{"compound": "MFM capacitor at V = 0 (film: Pca21 Hf0.5Zr0.5O2 (001), both electrodes: W (110))", "system": "8 cation planes thick, ordered alloy, bcc W strained to fit the film, abrupt single-domain model, polarization counted from cubic fluorite, with 1 O added for each outermost cation at its top interface, polarized away from the top interface", "method": "r2SCAN+rVV10", "remark": "not checked against measurements; includes any change in the interface's reconstruction", "energy of the oxidized interface relative to the stoichiometric one (uncorrected, referenced to O2 at 0 K) [eV per O added]": -4.07}